crystal, case, functional, remark, result
bare Ru(0001), "reaction Hf(MeCp)2Me(OMe) → C14H19HfO* + H* (by C-H scission; Hf(MeCp)2Me(OMe) = methoxo(methyl)bis(methylcyclopentadienyl)hafnium) at a full inhibitor layer of acetic acid (bound by AcOH → C2H3O2* + ½ H2; 7.6 per nm²), 1.57 nm² cell", rev-vdW-DF2//r²SCAN+rVV10, "not checked against measurements; from a constrained structure, not a true saddle; the inhibitors move aside, over an unknown barrier", "apparent activation energy relative to the separated reactants 4.07 eV; activation barrier from the adsorbed state 4.56 eV; TS energy on the inhibited surface relative to that on the uninhibited surface, each at its best site 5.80 eV"
"methylated amorphous SiO2 as a model for SiOCH, with 2.8 Si–CH3 nm⁻² and 1.4 OH nm⁻²", "reaction O-H* + benzaldehyde → O-(benzaldehyde·H)*, lateral cell area: 1.45 nm²", r²SCAN+rVV10, this method missed its lab check on barriers; one patch of a glass that a learned potential made; the slab may have a lower form, apparent activation energy relative to the separated reactants 0.72 eV
a-Si3N4 surface bearing 4.3 NH2 groups and 4.3 NH groups per nm², "reaction [C2H3O2]* + Ru(EtCp)2 → EtCp* + [C2H3O2]Ru(EtCp) (Ru(EtCp)2 = bis(ethylcyclopentadienyl)ruthenium) at a full inhibitor layer of acetic acid (bound by AcOH + NH2* → C2H3O2* + NH3; 4.3 per nm²), less one molecule per cell,, lateral cell area: 1.16 nm²", r²SCAN+rVV10, "not checked against measurements; from a constrained structure, not a true saddle; its edge-sharing tetrahedra may be unusually reactive; one patch of a glass that a learned potential made; the slab has a lower form", apparent activation energy relative to the separated reactants 4.37 eV; activation barrier from the adsorbed state 5.35 eV
bare (110) face of tungsten, "reaction HfI4 → HfI3* + I* at a full inhibitor layer of butanethiol (bound by BuSH → C4H9* + S* + ½ H2; 2.7 per nm²), lateral cell area: 1.48 nm²", optB88-vdW//r²SCAN+rVV10, "not checked against measurements; from a constrained structure, not a true saddle; the inhibitors move aside, over an unknown barrier; the top may be a constrained point on the way into the layer", "apparent activation energy relative to the separated reactants -0.25 eV; TS energy on the inhibited surface relative to that on the uninhibited surface, each at its best site 4.22 eV"